La3SO3 (R-3, #148) | DFT (r2SCAN) | formation energy: -3.39 eV per atom
NbNi6Ge6 (P6/mmm, #191) | optB88-vdW | formation energy: -0.24 eV per atom
Zn2Cd3SeTe4 (Cm, #8) | DFT (r2SCAN) | formation energy: -0.60 eV per atom
CuGe2P3 (Cc, #9) | optPBE-vdW | formation energy: -0.10 eV per atom